| Compound | Symmetry | Case | Method | Remark | Result |
|---|---|---|---|---|---|
| dissociation of aqueous [Pd(C3H2O4)(H2O)2] into H⁺ and [Pd(C3H2O4)(OH)(H2O)]⁻ | - | ligand, in any protonation state: malonate | r2SCAN-D4/SMD//B3LYP-D4 with 12 explicit outer waters | the same calculation in ωB97M-V/SMD missed its lab check; the method's mean absolute error on like measurements is 2.6 log units | acid dissociation exponent at 25 °C 3.7 |
| fluorinated (0001)-oriented alpha-phase Al2O3, fluorine areal density 10.2×10¹⁴ cm⁻² | - | ligand transfer F* + Al(CH3)3 → CH3* + AlF(CH3)2, which hands CH3 to a top Al atom (originally bonded to 2 O and 2 F; already with 2 CH3 in place of as many F), 1.37 nm² cell | rev-vdW-DF2//r2SCAN+rVV10 | not checked against measurements; other bonds change too; the product has a lower form; the starting surface has a lower form | ΔEr from isolated reactants to desorbed products 3.04 eV; product desorption energy 2.26 eV |
| O at an interstitial site in a-In2O3 | - | - | HISS | a learned potential made the glass; not checked against measurements, and a related check on crystals missed | site-to-site variation (standard deviation) of the 0/-2 defect level 0.27 eV; σ[ε(0/-2) − EV] over sites 0.31 eV |
| tetragonal (P42/nmc) Hf0.5Zr0.5O2 with Mg on 3.12% of the cation sites, compensating vacancies on 1.56% of the O sites and uncompensated vacancies on 1.56% of the O sites | - | stress-free, one quasi-random Zr16Hf15MgO62 cell | DFT-PBEsol | the same calculation in r2SCAN+rVV10 missed its lab check | ΔE relative to the polar Pca2_1 phase 31.3 meV per formula unit |
| beta-gallia | C2/m | complex of a chlorine-on-oxygen substitution and a calcium-on-gallium substitution, in its lowest form at each charge | DD-r2SCAN | the supercell may bias an open shell's anisotropy; not checked against measurements | dΔE_f/dε for (001) in-plane biaxial strain (positive in tension), q = +1, εF = 0 at the VBM -328 meV/%; rate of change of formation energy with axial tensile strain, stress applied along [100] only, charge +1, electron chemical potential at the valence band maximum -65 meV/% |
| hydroxylated α-cristobalite SiO2(101) (single silanols, 4.9 OH/nm²) | - | C atom (in a molecule with no bond to the surface; bonded to 3 H and O; one of 2 alike) of intact adsorbed SiMe2(OMe)2, coverage 0.61 per nm² | r2SCAN ΔSCF on r2SCAN+rVV10 geometries | its lab check passed, but had no case like this | C 1s binding energy (referenced to the vacuum level of the adsorbate-free surface, calibrated to one measured line) 292.10 eV |
| amorphous indium gallium zinc oxide with an atomic ratio of In:Ga:Zn = 1:1:2 | - | O atom (neighbours Ga at 1.86 Å (which has 4 O), Zn at 2.07 Å (4 O), Zn at 2.19 Å (4 O), In at 2.20 Å (5 O); 2.89 Å from the defect) at an O vacancy (charge 0; the missing O was bonded to 1 In, 1 Ga and 2 Zn; nearest metals Zn at 1.8 Å, In at 1.9 Å, Zn at 1.9 Å, Ga at 2.5 Å and Zn at 3.4 Å) | r2SCAN with a full core hole | such values missed their lab check; a learned potential made the glass | O K-edge NEXAFS onset shift referenced to the same atom without the defect 0.00 eV; centre-of-gravity shift of the O K-edge absorption spectrum with respect to the same atom in the defect-free cell -0.28 eV |
| amorphous In-Zn oxide (In:Zn = 2:1) | - | O atom (bonded to 3 In; 2.69 Å from the defect) at an O vacancy (charge +2; the missing O was bonded to 2 In and 2 Zn; nearest metals Zn at 2.1 Å, In at 2.4 Å, Zn at 2.5 Å, In at 2.7 Å and In at 3.2 Å) | LAK on r2SCAN geometries | such values missed their lab check; a learned potential made the glass | oxygen-17 quadrupolar coupling C_Q 4.84 MHz |
| AlN(10-10), with one NH2 on each top Al and one H on each top N | - | C atom (bonded to 3 H and Al; C-Al 2.00 Å; one of 2 alike) of intact adsorbed AlMe3, coverage 1.08 per nm² | r2SCAN ΔSCF on r2SCAN+rVV10 geometries | not checked against measurements | ΔEB(C 1s) relative to gaseous Me3Al (reference C bound to 3 H and Al) -2.24 eV; initial-state term of the carbon 1s core-level shift (CLS), taking carbon bonded to 3 H and Al in an isolated Al(CH₃)₃ molecule as zero -1.00 eV; final-state effect on the carbon 1s binding-energy shift relative to carbon bonded to 3 H and Al in gas-phase TMA -1.24 eV |
| Al0.25Ga0.75N with Si3N4 films on its polar faces | - | Si atom (bonded to 4 N at 1.66 to 1.86 Å; 3.1 Å from the defect's centre; 3.2 Å into the amorphous Si3N4 from the interface at the metal face (0001) of Al0.25Ga0.75N) at an N vacancy (charge +3; 5.3 Å into the amorphous Si3N4 from the interface at the N face (000-1) of Al0.25Ga0.75N) in a stack | PBEsol ΔSCF on HSE06 geometries | atoms' shifts narrowly missed their lab check; one small model of the interface; includes a wider rearrangement of the stack; atoms move off their sites; the frozen core made Si's shifts 12% too large in test molecules | defect-induced shift in the Si 2p binding energy of the same atom 1.21 eV; Si 2p core-level shift in the initial-state approximation, with respect to the same atom in the absence of the defect 1.22 eV; final-state relaxation contribution to the Si 2p BE shift vs. the same atom with no defect -0.01 eV |
| antiferrodistortive strontium titanium oxide | - | technetium-on-titanium substitution, charge +1, spin 1, about C1 symmetry, nucleus: O with 1 Tc at 1.94 Å, 1 Ti at 2.02 Å and 2 Sr at 2.69 to 2.74 Å, 1.94 Å from the atom with the most spin | r2SCAN on HSE06 geometries | some of the distortion may be the host's own; in a test radical the isotropic part was over 25% off the all-electron value | isotropic hyperfine interaction with the oxygen-17 nucleus -2.75 MHz; A_dip(¹⁷O) (A∥ = A_iso + 2A_dip) -5.41 MHz |
| reactant complex of the gas-phase abstraction Rh(MeCp)(chd) + O → Rh(cyclo[C(CH2)CHCHCHCH])(chd) + OH | - | triplet; chd: 1,3-cyclohexadiene | ωB97X-D3(BJ) | - | molar entropy at 298 K and 1 bar referenced to the isolated reactants -115.6 J/(mol K); length of the additional Rh-O bond between the two reactants 1.77 Å; Mayer bond order of the extra rhodium–oxygen bond connecting the two reactant fragments 1.36; total Hirshfeld charge of the reactant 1 fragment 0.32 e; sum of atomic spin populations over the first reactant 1.04 |
| adsorbate-free Ni(111) surface | - | ordered monolayer of the phosphonic acid C18H39O3P (R-PO(OH)2 → RPO3* + H2, R = octadecyl), 3.85 molecules per nm², 1 per cell | optB88-vdW on rev-vdW-DF2 geometries | not checked against measurements; uncertain by about 0.2 μB | coating-induced spin moment change of the ferromagnetic slab 0.5 μB per molecule |
| a-GeSe | - | reaction Ge-Se + HF → Ge-F + H-Se of one molecule with one Ge-Se bond, at one 2.4 Å bond picked for a low product, with the attacked Ge bonded to 4 Se, and the leaving Se to 2 Ge at an angle of 94° to the bond | rev-vdW-DF2 on r2SCAN+rVV10 geometries | not checked against measurements; a learned potential made the glass | ΔE(free molecule + empty glass → pre-reaction complex) -0.14 eV |
| the reaction RuCl2(CO)3* → RuCl2(CO)2* + CO* on Al-terminated RuAl(100) precovered with 3.7 C2H5 per nm² | - | 1.07 nm² cell | RPBE//rev-vdW-DF2 | the layer rearranges into a higher form than its reference, and a lower one may exist | Ea from the adsorbed reactant 1.25 eV |
| cobalt substituted for nickel at the (101) twin boundary in MnP-structured NiSi | - | one solute atom per 1.01 nm² | RPBE | not checked against measurements; the fracture surfaces are metastable | Rice-Wang change in work of separation per solute atom, solute at its most stable site on either fracture surface (negative if embrittling) -0.05 eV |
| SiH3SiHSiH3 on the Sc/Si-terminated ScSi(010) surface (c < a < b setting) | - | - | RPBE//rev-vdW-DF2 | the same calculation in rev-vdW-DF2 missed its lab check | formation energy with SiH4(g) and H2(g) as reference states -0.79 eV |
| gas-phase formation of SiI4 and HF from SiFI3 and HI by protonolysis | - | - | PBE0-D3(BJ)//ωB97X-D3(BJ) | - | ΔrH(298 K) 45.8 kJ/mol |
| N2H4(ads) on Ir(211) at a preadsorbed hfac coverage of 1.6 nm⁻² | - | 1.82 nm² cell, hfac: hexafluoroacetylacetonate | rev-vdW-DF2 | this method missed its lab check on clean surfaces | adsorbate binding energy (negative = attractive) -2.77 eV |
| bare monoclinic HfO2(-111) | - | etch step *HfBr + HBr(g) → *HfBr-Br + H (on 1 O), where Br is shared with Hf (HBr splitting its H-Br bond; once the site has reacted with 1 HBr), 1.31 nm² cell | r2SCAN+rVV10 | other bonds change too; the product isn't quite the equation's | zero-point correction to ΔEr, infinitely separated reactants to product 0.14 eV |
| product complex of the gas-phase silylation Ni(CH2CHCH2)Cp + SiHCl3 → Ni(SiCl3)Cp + CH3CHCH2 | - | singlet | ωB97M-V//ωB97X-D3(BJ) | not checked against measurements | enthalpy change from the free reactants at 298 K -100.2 kJ/mol |
| dissociation of adsorbed CH3CH2OH to adsorbed CH3CH2O and H on Mo(110) with 2.3 preadsorbed acetylacetonate ligands per nm² | - | 1.75 nm² cell, acac: acetylacetonate | harmonic transition-state theory on rev-vdW-DF2 | this method missed its lab check on clean surfaces' barriers; the layer has a lower arrangement that the search missed; the barrier may be too high, as the path starts above the reactants' lowest state; any barrier to entering the layer is left out | log10 of the reactive sticking coefficient at 300 °C, neglecting site blocking by the layer -0.5 |
| CH3* on Al/Ir-terminated IrAl(110) precovered with 7.8 Cl*/nm² | - | 1.02 nm² cell | optB88-vdW//rev-vdW-DF2 | the same calculation in rev-vdW-DF2 missed its lab check on clean surfaces; the layer rearranges into a higher form than its reference, and a lower one may exist | adsorbate binding energy (negative = attractive) -1.17 eV; change in E_ads with respect to the pristine surface (positive = less strongly bound) 0.82 eV |
| gas-phase ligand exchange NiCp(NO) + Al(CH3)3 → Ni(CH3)(NO) + Al(CH3)2Cp | - | - | transition-state theory with Eckart tunneling on ωB97M-V//ωB97X-D3(BJ) | not checked against measurements; in ωB97M-V at 300 °C it's limited by the products' separation, so only an upper bound; spin-contaminated; overstated, as the saddle lies below the reactants | log₁₀ reaction probability per collision (100 °C, high-pressure limit) -17.3; log₁₀ reaction probability per collision (200 °C, high-pressure limit) -13.3; log₁₀ reaction probability per collision (300 °C, high-pressure limit) -10.7; log₁₀ reaction probability per collision (400 °C, high-pressure limit) -8.9 |